Computed values

Calculations on AuV [Pmma] with vdW-DF yield an average DOS within approximately ±0.2 eV of the Fermi level of 1.185 states/eV per atom, a mean magnitude of the group velocity on the Fermi surface of 2.442 10⁵ m/s, a ħω_p (directional average) of 3.876 eV and a ρ × λ (directional average) of 9.915 10⁻¹⁶ Ω m². Calculations on AuCMo<sub>2</sub> [P6<sub>3</sub>/mmc] (on the lattice of Nb2AuC) with DFT-LDA yield an average DOS within approximately ±0.2 eV of the Fermi level of 0.672 states/eV per atom. With rVV10, we obtain for ordered Hf<sub>0.75</sub>Zr<sub>0.25</sub>C [P-6m2] an average DOS within approximately ±0.2 eV of the Fermi level of 0.159 states/eV per atom. Calculations on La<sub>2</sub>NiSi<sub>3</sub> [Pmm2] (on the lattice of Sr2NiSi3) with DFT (PBEsol) yield an average DOS within approximately ±0.2 eV of the Fermi level of 0.605 states/eV per atom, a ħω_p (directional average) of 3.089 eV and a ρ × λ (directional average) of 20.73 10⁻¹⁶ Ω m². With DFT (r2SCAN), we obtain for Co<sub>3</sub>Zn [P4/mmm] an average DOS within approximately ±0.2 eV of the Fermi level of 0.526 states/eV per atom, a mean magnitude of the group velocity on the Fermi surface of 4.416 10⁵ m/s, a spin polarization near the Fermi level of -53.14 % and a largest single-site spin moment (m<sub>max</sub>) of 1.918 Bohr magnetons. With DFT (r2SCAN), we obtain for NiAs-type IrSn [P63/mmc] (at 3 GPa) an average DOS within approximately ±0.2 eV of the Fermi level of 0.354 states/eV per atom and a mean magnitude of the group velocity on the Fermi surface of 8.554 10⁵ m/s. Calculations on CuLaPdZn [R3m] with HISS yield an average DOS within approximately ±0.2 eV of the Fermi level of 0.463 states/eV per atom, a mean magnitude of the group velocity on the Fermi surface of 6.193 10⁵ m/s, a G<sub>VRH</sub> of 28.48 GPa, a Hill-averaged Young's modulus of 75.79 GPa, a C<sub>11</sub> of 128.3 GPa and a C<sub>12</sub> of 60.25 GPa. Calculations on FeRhZr<sub>2</sub> [P4/mmm] with DFT (r2SCAN) yield an average DOS within approximately ±0.2 eV of the Fermi level of 0.583 states/eV per atom, a mean magnitude of the group velocity on the Fermi surface of 4.184 10⁵ m/s, a spin polarization near the Fermi level of 36.41 % and a largest single-site spin moment (m<sub>max</sub>) of 1.786 Bohr magnetons. With SCAN+rVV10, we obtain for Ru<sub>5</sub>Si<sub>4</sub>Ta [P4/mmm] an average DOS within approximately ±0.2 eV of the Fermi level of 0.333 states/eV per atom. With r2SCAN+SOC, we obtain for Ru<sub>2</sub>Ta<sub>2</sub>W [I4mm] an average DOS within approximately ±0.2 eV of the Fermi level of 1.219 states/eV per atom. With PBEsol+U, we obtain for B<sub>2</sub>BaO<sub>6</sub>Y [R-3] an average DOS within approximately ±0.2 eV of the Fermi level of 0.851 states/eV per atom. With DFT-LDA, we obtain for Cu<sub>3</sub>Si [Pmmm] an average DOS within approximately ±0.2 eV of the Fermi level of 0.312 states/eV per atom, a mean magnitude of the group velocity on the Fermi surface of 8.378 10⁵ m/s, a ħω_p (directional average) of 7.807 eV and a ρ × λ (directional average) of 7.931 10⁻¹⁶ Ω m². Calculations on B2 RuAl [Pm-3m] (+4.5% shear strain between [001] and [110]) with DFT-LDA yield an average DOS within approximately ±0.2 eV of the Fermi level of 0.754 states/eV per atom, a mean magnitude of the group velocity on the Fermi surface of 5.763 10⁵ m/s, a strain energy E<sub>s</sub> of 11.50 meV per atom and a shear stress σ<sub>s</sub> of 6.331 GPa. With DFT (PBEsol), we obtain for AuCaLaPd [Amm2] (on the lattice of CaLaPdCu) an average DOS within approximately ±0.2 eV of the Fermi level of 0.632 states/eV per atom, a mean magnitude of the group velocity on the Fermi surface of 4.396 10⁵ m/s, a ħω_p (directional average) of 4.058 eV and a ρ × λ (directional average) of 15.30 10⁻¹⁶ Ω m². With DFT (PBEsol), we obtain for ZrTi3Si4 [Cm] (+2% uniaxial strain along [100], other dimensions held) an average DOS within approximately ±0.2 eV of the Fermi level of 0.380 states/eV per atom, a strain energy E<sub>s</sub> of 4.090 meV per atom and a uniaxial stress σ (positive in tension) of 4.231 GPa. With vdW-DF2, we obtain for MoRuTaV [F-43m] an average DOS within approximately ±0.2 eV of the Fermi level of 0.618 states/eV per atom.